Computed values

At the PET-OMAD-S (machine-learned potential) level, CsCl-type RbI shows a ΔE relative to the B1 phase of 19.32 meV/atom.
At the RPA@r²SCAN level, SrTe (F-43m) shows a ΔE relative to the B1 phase of 355.0 meV/atom.
According to RPA@r²SCAN, hexagonal TiN (P63/mmc) (input structure in space group P63/mmc) has a ΔE relative to the B1 phase of 180.6 meV/atom.
At the DFT (r2SCAN) level, cubic CaO (Pm-3m) shows a ΔE relative to the B1 phase of 476.6 meV/atom.